Simulation summary

- Zr6CuAs2 (zirconium copper arsenide) [P-62m]: DFT (r2SCAN) lattice constant a 7.449 Å, c 3.701 Å, D_calc 7.103 g/cc, mean distance to the closest neighbouring atom 2.770 Å, minimum atomic pair distance r_min 2.629 Å
- AgNCO [P21/m], Ge-for-C substitution (Ge_C), 12.5% Ge doping: r2SCAN+D3(BJ) lattice constant a 3.311 Å, lattice constant b 6.056 Å, c 5.773 Å, average distance from the impurity site to the 2 nearest atoms 1.677 Å, volumetric strain based on volume per atom 1.691 %
- Y4CSeS2 [P2/m]: DFT (r2SCAN) lattice constant a 6.711 Å, lattice constant b 3.840 Å, c 6.851 Å
- InGa4PAs4 [Imm2]: DFT (r2SCAN) lattice constant a 4.033 Å, lattice constant b 4.033 Å, c 28.64 Å, D_calc 5.164 g/cc, mean distance to the closest neighbouring atom 2.454 Å, minimum atomic pair distance r_min 2.404 Å
- Cs4RbKSb2 (cesium rubidium potassium antimonide) [P-6m2]: DFT (r2SCAN) lattice constant a 6.351 Å, c 11.99 Å
- tetragonal PbTiO3 [P4mm], Ru substituting for Pb, 1 in 8: DFT (r2SCAN) lattice constant a 3.875 Å, c 4.370 Å, average distance from the impurity site to the 8 nearest atoms 2.448 Å, volumetric strain based on volume per atom -0.915 %
- In7P5Sb2 [P1]: DFT (r2SCAN) lattice constant a 4.308 Å, lattice constant b 7.440 Å, c 12.92 Å
- Hf3Ta2NbC6 (hafnium tantalum niobium carbide) [P-1]: DFT (r2SCAN) lattice constant a 3.211 Å, lattice constant b 5.580 Å, c 8.498 Å
- Ca2IrZn6 intermetallic [P-3m1]: DFT (r2SCAN) lattice constant a 5.538 Å, c 6.026 Å, D_calc 6.897 g/cc, mean distance to the closest neighbouring atom 2.692 Å, minimum atomic pair distance r_min 2.596 Å
- NaTlO (sodium thallium oxide) [Pmmn], Mn-for-Tl substitution (Mn_Tl), 1/8 substitution: DFT (r2SCAN) lattice constant a 3.408 Å, lattice constant b 4.630 Å, c 7.094 Å, average distance from the impurity site to the 2 nearest atoms 1.916 Å, volumetric strain based on volume per atom -7.790 %
- Sc2InSe (scandium indium selenide) [R-3m], Ga-for-In substitution (Ga_In), 1/7 substitution: DFT (r2SCAN) lattice constant a 3.710 Å, c 22.33 Å, average distance from the impurity site to the 6 nearest atoms 2.872 Å, volumetric strain based on volume per atom -0.976 %
- ordered PtGe0.5Si0.5 [Pmc21]: DFT (r2SCAN) lattice constant a 3.649 Å, lattice constant b 12.11 Å, c 5.708 Å
- Y3RuO7 [C2221]: DFT (r2SCAN) (remark: not the ground state) lattice constant a 7.411 Å, lattice constant b 10.41 Å, c 7.364 Å
- Ac2MnNiO6 (actinium manganese nickel oxide) [C2/m]: DFT (r2SCAN) lattice constant a 9.600 Å, lattice constant b 5.539 Å, c 5.554 Å
- ordered Ga0.75Al0.25N [R3m], C-for-N substitution (C_N) (site 4 of 4), 1/16 substitution: DFT (r2SCAN) lattice constant a 3.167 Å, c 31.09 Å, average distance from the impurity site to the 4 nearest atoms 1.966 Å, volumetric strain based on volume per atom 1.033 %
- HfZr3STe7 [P3m1]: r2SCAN+D3(BJ) lattice constant a 3.938 Å, c 26.62 Å